Calculated properties

Si dangling bond with two Si and one O back bonds near the interface of Si(001) with a HfO2/SiO2 stack, 0.6 Å into the Si from interface 1, the upper (001) face of Si against SiO2, total charge 0, reaction: Si-H + H′2 → Si-H′ + HH′; HSE (remark: one path at one site in one model; this method missed its lab check); ΔE_rxn: -0.42 eV